DFT results

## MgMnSeTe (Pm, #6), Ga_{Mn} center, substitution level 1/8
PET-OMat-S (machine-learned potential) results
ΔE_sub: -0.08 eV